Within PBEsol, Al2SSe2 in Cc, no. 9 (in the unit cell of Ga2SSe2) is found to have a Hill shear modulus of 22.19 GPa, an isotropic Young's modulus in the Voigt–Reuss–Hill (VRH) scheme of 54.28 GPa, a Hill-averaged Poisson ratio of 0.223, a polycrystalline P-wave velocity of 4.255 km/s and a speed of sound (shear waves, polycrystal) of 2.539 km/s. Within PET-OMat-S (machine-learned potential), InGa3P2Sb2 in I-4m2, no. 119 is found to have a Hill shear modulus of 28.47 GPa, an isotropic Young's modulus in the Voigt–Reuss–Hill (VRH) scheme of 72.16 GPa, a maximum phonon frequency at Γ (simulation cell) of 298.1 cm^-1, an E − E(Cmm2 ordering) of 11.34 meV atom⁻¹, a Hill-averaged Poisson ratio of 0.268 and an empirically predicted hardness HV of 4.299 GPa. Within r²SCAN, Ba2Cu2Cr2TeS5 in Pm is found to have a Hill shear modulus of 32.44 GPa, an isotropic Young's modulus in the Voigt–Reuss–Hill (VRH) scheme of 81.93 GPa, a maximum local spin moment of 3.033 μ_B, a Hill-averaged Poisson ratio of 0.263, a polycrystalline P-wave velocity of 4.512 km/s and a speed of sound (shear waves, polycrystal) of 2.559 km/s. Within SevenNet-0 (machine-learned potential), FeCo2Zn in Fm-3m, no. 225 is found to have a Hill shear modulus of 51.20 GPa, an isotropic Young's modulus in the Voigt–Reuss–Hill (VRH) scheme of 138.9 GPa, an elastic stiffness coefficient c11 of 193.0 GPa, an elastic stiffness coefficient c12 of 146.3 GPa, an elastic stiffness coefficient c44 of 85.97 GPa and a Hill-averaged Poisson ratio of 0.357. Ni7Ag2 in P-62m, no. 189 (in the unit cell of Ni7Cu2) was studied in MACE-MPA-0 (machine-learned potential), where its Hill shear modulus equals 48.94 GPa, its isotropic Young's modulus in the Voigt–Reuss–Hill (VRH) scheme equals 139.1 GPa, its elastic stiffness coefficient c11 equals 385.6 GPa, its elastic stiffness coefficient c12 equals 307.9 GPa, its elastic stiffness coefficient c13 equals 185.7 GPa and its elastic stiffness coefficient c33 equals 522.9 GPa. SrLi2Cu in Cmcm, no. 63 was studied in PET-OMat-S (machine-learned potential), where its Hill shear modulus equals 13.03 GPa, its isotropic Young's modulus in the Voigt–Reuss–Hill (VRH) scheme equals 32.73 GPa, its Hill-averaged Poisson ratio equals 0.256, its polycrystalline P-wave velocity equals 3.727 km/s, its speed of sound (shear waves, polycrystal) equals 2.134 km/s and its Debye temperature from elastic constants equals 244.9 K. Within PET-OMat-S (machine-learned potential), Ta4SnC2As in P-6m2, no. 187 is found to have a Hill shear modulus of 98.75 GPa, an isotropic Young's modulus in the Voigt–Reuss–Hill (VRH) scheme of 250.7 GPa, an elastic stiffness coefficient c11 of 292.1 GPa, an elastic stiffness coefficient c12 of 93.93 GPa, an elastic stiffness coefficient c13 of 135.8 GPa and an elastic stiffness coefficient c33 of 328.4 GPa. Within MACE-MPA-0 (machine-learned potential), In2SnSe in Amm2, no. 38 is found to have a Hill shear modulus of 6.85 GPa, an isotropic Young's modulus in the Voigt–Reuss–Hill (VRH) scheme of 19.03 GPa, a maximum phonon frequency at Γ (simulation cell) of 175.1 cm^-1, an E − E(I-42d ordering) of 28.92 meV atom⁻¹, a Hill-averaged Poisson ratio of 0.389 and a polycrystalline P-wave velocity of 2.723 km/s. Within rev-vdW-DF2, LiO2I in Cmcm, no. 63 is found to have a Hill shear modulus of 19.76 GPa, an isotropic Young's modulus in the Voigt–Reuss–Hill (VRH) scheme of 49.80 GPa and a Hill-averaged Poisson ratio of 0.260. Within PET-MAD-S 1.6 (machine-learned potential), Y3Ga7 in Cmmm is found to have a Hill shear modulus of 42.64 GPa, an isotropic Young's modulus in the Voigt–Reuss–Hill (VRH) scheme of 102.9 GPa, a Hill-averaged Poisson ratio of 0.207, a polycrystalline P-wave velocity of 4.335 km/s, a speed of sound (shear waves, polycrystal) of 2.635 km/s and a Debye temperature from elastic constants of 317.2 K. Within PET-OMat-S (machine-learned potential), VAu2 in Immm (remark: not the ground state; doubtful: it relaxed to a cell whose proportions differ from the given one's by over 8%) is found to have a Hill shear modulus of 38.50 GPa, an isotropic Young's modulus in the Voigt–Reuss–Hill (VRH) scheme of 104.9 GPa, a Hill-averaged Poisson ratio of 0.362, a polycrystalline P-wave velocity of 3.479 km/s, a speed of sound (shear waves, polycrystal) of 1.619 km/s and a Debye temperature from elastic constants of 212.1 K. Within LDA, Ca2CrO3Cl in P4/nmm, no. 129 is found to have a Hill shear modulus of 57.80 GPa, an isotropic Young's modulus in the Voigt–Reuss–Hill (VRH) scheme of 143.9 GPa, an elastic stiffness coefficient c11 of 230.1 GPa, an elastic stiffness coefficient c12 of 64.99 GPa, an elastic stiffness coefficient c13 of 52.25 GPa and an elastic stiffness coefficient c33 of 107.1 GPa.